Computed values

Within r²SCAN+rVV10, the reaction MoO2(acac)2 → C10H13MoO6* + H* (by C-H scission, on the surface's metal atoms; MoO2(acac)2 = bis(acetylacetonato)dioxomolybdenum) on pristine TiN(100) (1.78 nm² of surface per supercell) (remark: crowded by its periodic images) is found to have a C–H separation at the saddle point for the bond that breaks of 1.64 Å, a lower bound on the magnitude of the imaginary vibrational frequency at the transition state of 1113 cm^-1 and a zero-point energy correction to the transition-state energy relative to the separated reactants of -0.17 eV. Within r²SCAN+rVV10, the reaction C4H10N* → C4H9N + H* at a full inhibitor layer of butylamine (bound by BuNH2 → C4H10N* + ½ H2; 2.5 per nm²) on bare ruthenium(0001) (1.57 nm² of surface per supercell) is found to have a C–H separation at the saddle point for the bond that breaks of 1.52 Å, a C–Ru separation at the saddle point for the bond that breaks of 2.15 Å, a N–Ru separation at the saddle point for the bond that breaks of 2.19 Å, a lower bound on the magnitude of the imaginary vibrational frequency at the transition state of 937 cm^-1 and a ΔZPE‡ of -0.19 eV.